{"compound": "PtZnSeTe", "space_group": "P4/mmm", "system": "uniaxially strained by -1.2% along [110]", "method": "GGA-PBEsol", "density of states within about 0.2 eV of the Fermi level [states/eV per atom]": 0.328, "mean Fermi velocity [10⁵ m/s]": 9.835, "energy relative to the unstrained cell [meV/atom]": 1.805, "uniaxial stress, positive in tension [GPa]": -2.553}
{"compound": "Sc2Ru3Cu3C2", "space_group": "P-4m2", "method": "GGA-PBE", "density of states within about 0.2 eV of the Fermi level [states/eV per atom]": 0.338}